Computed values

When Bi4As2S3 in P-3m1 is calculated with r²SCAN+rVV10, the shear modulus μ is 28 GPa and the elastic modulus is 70 GPa.
We ran r²SCAN+U+rVV10 on MoSiO2(PO4) in C2/c and found that its shear modulus μ is 45 GPa and its elastic modulus is 114 GPa.
When Hf3SiC2 in P63/mmc is calculated with r2SCAN, the shear modulus μ is 136 GPa and the elastic modulus is 329 GPa.
When Sc6TaTe7I7 in P3 is calculated with r²SCAN+D4, the shear modulus μ is 14 GPa and the elastic modulus is 33 GPa.